Computed values

GeSi2N4 (I-42d)
functional: GGA-PBE
formation enthalpy: -0.62 eV atom⁻¹

Zn3S2Se (P3m1), under 1.5 GPa
functional: SevenNet-0 (machine-learned potential)
volume: 20.9 A^3/atom